First-principles data

| crystal | space group | case | method | remark | result |
|---|---|---|---|---|---|
| amorphous InGaZnO4 (cooled at 270 K/ps) | - | Ga atom (bonded to 4 O at 1.83 to 1.86 Å), defect-free, quenched sample 1 | r2SCAN with semicore states | such values missed their lab check; a learned potential made the glass | ⁷¹Ga quadrupolar coupling constant C_Q 16.8 MHz |
| gas-phase electron-impact dissociative ionization e + ZnH(SiH3) → ZnH⁺ + SiH3 + 2e | - | - | ωB97M-V//ωB97X-D3(BJ) | not checked against measurements | thermodynamic threshold (T = 0 K) 10.80 eV |
| HN(CH3)2* → N(CH3)2* + H* on the Si-terminated C54-TiSi2(111) surface | - | - | optB88-vdW//rev-vdW-DF2 | not checked against measurements | surface reaction energy ΔE, each adsorbate in its own cell -0.21 eV |
| aqueous conversion of [Ti(H2O)6]³⁺ (octahedral, doublet) to [Ti(H2O)7]³⁺ (capped trigonal prismatic, doublet) | - | balanced by liquid water | r2SCAN-D4/SMD//B3LYP-D4 with no outer waters | not checked against measurements | standard-state Gibbs free energy change (25 °C) 16.5 kJ/mol |
| Zn and Ti co-doped wurtzite AlN (8.33% and 8.33% of cation sites, respectively) | - | (0001) film at -2% biaxial strain, one quasi-random Al40Zn4Ti4N48 cell | r2SCAN+rVV10 | - | ECN(N) 3.9; mean bond length around N 1.882 Å |
| elementary step CH3F* + * → CH3* + F* on Ru(0001) | - | - | rev-vdW-DF2 | - | dTS(C-F), breaking bond 1.77 Å; TS imaginary mode frequency with a frozen slab (absolute value) 280 cm^-1; net Bader charge of the adsorbate at the transition state -0.41 e; zero-point energy contribution to the forward activation barrier -0.22 eV |
| AlN | P63mc | primary Al recoil, wurtzite structure, bonded to 4 N, 192-atom cell at 0 K, kicked about 3° off the line of one of its bonds, towards that neighbour, 3° from pointing at a bonded neighbour, 108° from the c axis, on a line that passes 0.1 Å from the N atom 1.9 Å ahead, one trajectory after a recoil of 20.6 eV | r2SCAN molecular dynamics | - | E_pot(t = 3.78 fs) − E_pot(perfect crystal) 3.72 eV; E_pot(t = 4.81 fs) − E_pot(perfect crystal) 6.25 eV; E_pot(t = 7.3 fs) − E_pot(perfect crystal) 9.76 eV; E_pot(t = 11.38 fs) − E_pot(perfect crystal) 7.07 eV; E_pot(t = 15.92 fs) − E_pot(perfect crystal) 10.42 eV; E_pot(t = 23.72 fs) − E_pot(perfect crystal) 14.98 eV |
| the gas-phase reaction Si(CH3)3(N(CH3)2) + Si(NH2)4 → Si(CH3)3(NH2) + Si(NH2)3(N(CH3)2) | - | second reactant: a molecular model of an amino group; surface modeled: silicon nitride | r2SCAN-D4//ωB97X-D3(BJ) | not checked against measurements | TS enthalpy at 298 K relative to separated reactants (singlet pathway, step 2 of 2) 105.4 kJ/mol |
| La10Si8O3 | P6/mmm | r2SCAN structure | PBEsol + Boltzmann transport with a constant relaxation time | the same calculation in r2SCAN missed its lab check on Hall coefficients for a constant mean free path | ordinary low-field Hall coefficient RH for B ∥ a at 295 K (negative for electrons) -2.86 ×10⁻¹⁰ m³/C; ordinary weak-field Hall coefficient at 295 K with the field along the c axis (negative for electron-like carriers) 1.36 ×10⁻¹⁰ m³/C; ordinary Hall coefficient R0 in the weak-field limit at 295 K, averaged over directions (negative for electron-like carriers) -1.45 ×10⁻¹⁰ m³/C |
| bare (100) face of TiN | - | bis(tert-butylimido)bis(dimethylamido)molybdenum adsorbed on a full inhibitor layer of butanethiol (bound by BuSH → C4H9S* + ½ H2; 5.6 per nm²), less one molecule per cell,, 1.78 nm² cell | r2SCAN+rVV10 | not checked against measurements; its electronic state is in doubt; the reference layer relaxed to a lower form | E_ads of the molecule (negative = bound) -0.72 eV |
| Si(100)-(2×1), with one H on each dimer atom | - | etch step (*Si)2(*SiH)SiF + HF(g) → (*Si)(*SiH)SiF2 + *SiH (HF breaking the Si-Si back bond; biaxially strained by -2%), 1.14 nm² cell | HSE06-D3(BJ)//r2SCAN+rVV10 with a ωB97M-V cluster correction | r2SCAN+rVV10 missed its lab check on barriers | activation energy from the adsorbed state 1.82 eV; barrier height relative to the separated reactants 1.48 eV; activation energy of the reverse reaction 2.24 eV |
| LaPd | Cmcm | - | r²SCAN | not checked against measurements | G/A (ballistic) across (001) 0.725 ×10¹⁵ S/m²; G/A (ballistic) across (100) 0.551 ×10¹⁵ S/m²; G/A (ballistic) across (010) 0.505 ×10¹⁵ S/m²; G/A (ballistic) across (110) 0.563 ×10¹⁵ S/m²; G/A (ballistic) across (101) 0.674 ×10¹⁵ S/m²; G/A (ballistic) across (011) 0.691 ×10¹⁵ S/m² |
| SiC | P63mc | 4H polytype, in compression along [2-1-10], other stresses relaxed | HSE06 on r2SCAN geometries | not checked against measurements; in r2SCAN an instability sets in before the peak | ideal strength in compression (estimated at the strain where the r2SCAN stress peaks) 159.8 GPa |
| gaseous MoCl4(NH2)⁻ | - | triplet, anion of: amidotetrachloromolybdenum | ωB97X-D3(BJ) | - | largest angle subtended at Mo by Cl and N 117 degrees |
| H_i near the SiO2/Si0.75Ge0.25(001) interface, Si0.75Ge0.25 coherently strained to Si | - | 0.9 Å into the Si0.75Ge0.25 from interface 2, bonded to 2 Si at charge +1, bonded to 1 Si at charge -1 | r²SCAN | one site in one model; shallow levels aren't counted | lowest-energy charge state with the Fermi level at the Si0.75Ge0.25 valence band edge 1 e; stable charge state at the CBM of Si0.75Ge0.25 -1 e |
| gas-phase ion-pair formation e⁻ + SH(OMe) → S(OMe)⁺ + H⁻ + e⁻ | - | - | B2GP-PLYP-D3(BJ)//ωB97X-D3(BJ) | not checked against measurements | thermodynamic threshold (T = 0 K) 11.43 eV |
| MgO | - | potassium replacing magnesium, charge -1, no free-carrier scattering | HSE06 (partly with r2SCAN force constants) + T-matrix and Boltzmann transport | the same calculation in r2SCAN missed its lab check on dopants that give free carriers; the defect's scattering is probably a little low | defect concentration nd that lowers κL by 10% at 300 K 3.5e+19 cm⁻³; defect concentration nd that lowers κL by 50% at 300 K 6.9e+20 cm⁻³ |
| amorphous InGaZn4O7 capped with amorphous HfO2 | - | Hf atom (bonded to 7 O at 2.04 to 2.63 Å; 3.1 Å into the amorphous HfO2 from the interface) in a stack | HSE06 ΔSCF | atoms' shifts narrowly missed their lab check; one small model of the interface; the frozen core made Hf's shifts 21% too large in test molecules | hafnium 4f binding energy minus its average over the interior of the amorphous HfO2 layer -0.13 eV |
| rutile SnO2 | P42/mnm | gallium–hydrogen complex (Ga_Sn–H_i), charge 0, atom: O with 1 Ga at 2.02 Å and 2 Sn at 2.05 to 2.06 Å, 2.0 Å from the defect | PBEsol ΔSCF on r2SCAN geometries | such values missed their lab check | O 1s binding energy shift with respect to the pristine bulk -0.34 eV |
| hexagonal BN | - | interstitial manganese | DD-RSH-CAM | a lower state may be missing; a further charge may be stable; this method missed its lab check | most positive thermodynamically stable charge state 2 e; minimum stable charge state -1 e |
| SiBrCH3(a) → CH3(a) + SiBr(a) at the Si-terminated NbSi2(10-12) surface | - | - | rev-vdW-DF2 | not checked against measurements | surface reaction energy ΔE, each adsorbate in its own cell -0.56 eV |
| the gas-phase ion-pair formation e⁻ + MoBr4 → MoBr3⁺ + Br⁻ + e⁻ | - | - | B2GP-PLYP-D3(BJ)//ωB97X-D3(BJ) | not checked against measurements | thermodynamic threshold (T = 0 K) 8.28 eV |
| rutile GeO2 | - | germanium vacancy defect, charge -1, spin 1/2, about Cs symmetry, nucleus: O with 1 O at 1.33 Å, part of the defect and with the most spin | PBEsol on HSE06 geometries | the state is in doubt | ¹⁷O A_iso -26.8 MHz; anisotropic ¹⁷O hyperfine coupling constant b (A∥ = a + 2b) -116 MHz; ¹⁷O CQ 17.9 MHz; net unpaired spin inside the atomic Voronoi polyhedron 0.665 electrons |
| monoclinic HfO2 | P21/c | Au on Hf's site, charge +2, spin 1/2, about C1 symmetry, nucleus: Hf with 7 O at 2.01 to 2.29 Å, 2.19 Å from the atom with the most spin, mean of 2 alike | PBEsol on HSE06 geometries | - | net unpaired spin inside the atomic Voronoi polyhedron -0.008 electrons |
| zinc-blende GaAs | F-43m | Ru on Ga's site | HSE | not converged with the cell's size; spin-orbit coupling matters here, and is left out; less sure for a partly filled d or f shell; a charge may not be stable | (0/-) charge transition level above the VBM 1.26 eV; (0/-) charge transition level below the CBM 0.09 eV |
| hawleyite (CdS) | - | fluorine replacing sulfur, with the pure elements as reservoirs | HSE | not checked against measurements | defect formation energy E^f for a mid-gap Fermi level -1.76 eV; most stable charge state with the Fermi level at midgap 1 e; E_f(q = +1, EF = E_VBM) -2.81 eV |
| Au | Fm-3m | free-standing 4.05 nm thick (111) film, 17 atomic layers, 300 K, current along [10-1] | PBEsol + non-self-consistent spin-orbit coupling on rescaled r2SCAN geometries | not checked against measurements | G_ball/W (ΔEF = -0.2 eV) 45.9 G₀/nm; G_ball/W (ΔEF = -0.1 eV) 46.5 G₀/nm; G_ball/W (ΔEF = +0.1 eV) 47.3 G₀/nm; G_ball/W (ΔEF = +0.2 eV) 47.5 G₀/nm |
| Y-substituted polar orthorhombic Hf0.5Zr0.5O2 with Y on 18.8% of cation sites and 4.69% of the O sites vacant to compensate it | - | stress-free, one quasi-random Hf13Zr13Y6O61 cell | HSE | not checked against measurements; the polar phase is strongly distorted; a more distorted form of the stress-free polar phase is lower | calculated band gap (counting any defect levels) 5.39 eV |
| dehydrated surface of amorphous SiO2 bearing strained, exposed Si centers and 1.4 free OH groups per square nanometer | - | reaction Ru(tmm)(CO)3 → Ru(tmm)(CO)2* + CO (Ru(tmm)(CO)3 = tricarbonyl(trimethylenemethane)ruthenium) at a full inhibitor layer of aniline (bound by aniline → C6H6N* + H*; 1.4 per nm²), 1.45 nm² cell | optB88-vdW//r2SCAN+rVV10 | not checked against measurements; an unconfirmed saddle; one patch of a glass that a learned potential made; the slab has a lower form | TS energy relative to separated reactants 0.88 eV; activation barrier from the adsorbed state 1.74 eV; shift of the transition-state energy by the inhibitor, inhibited less uninhibited surface, each at its best site -0.10 eV |
| Al2O3 on As-terminated GaAs(001) | - | O atom (bonded to 3 Al at 1.72 to 1.86 Å; 5.9 Å into the amorphous Al2O3 from the interface) in a stack | HSE | one small model of the interface | ground-state IAO charge of O -0.90 e |
| dangling bond on an O atom bonded to one Si, near the interface between SiO2 and Si(111), model 2 | - | 0.7 Å into the amorphous SiO2 from interface 2 | HSE | one site in one model; this method missed its lab check | A_iso(17O) of the atom with the highest spin population, q = 0 -17.0 MHz |
| a 2-atom W cluster on monolayer 1T-SnS2 | - | lowest form found, including any reaction with the surface | r2SCAN+rVV10 | this method missed its lab check; it reacts with the surface, and a lower structure may well be missing | −E_form per atom of the adsorbed cluster, relative to isolated adatoms (positive = stable) 0.56 eV; E_form per atom (vs. bulk metal) 1.38 eV; average energy per atom needed to remove all atoms of the cluster from the surface to vacuum as free atoms 6.98 eV |